Computed values

compound, case, theory, remark, total adsorption energy of the two co-adsorbed reactants (negative for exothermic adsorption) [eV], relative energy of the separated products (separated reactants = 0) [eV], ΔE_rxn from isolated reactants to adsorbed products (before desorption) [eV], desorption energy E_des of the volatile product [eV]
α-cristobalite SiO2(101) with a surface fluorine density of 4.9 nm⁻², "etch step (*O)3SiF + HF(g) + NH3(g) → (*O)2SiF2 + *OH + NH3(g) (HF breaking the Si-O back bond, with NH3 as the proton's relay), 1.63 nm² surface cell", r2SCAN+rVV10, not checked against measurements, -1.16, -0.41, -0.94, 0.54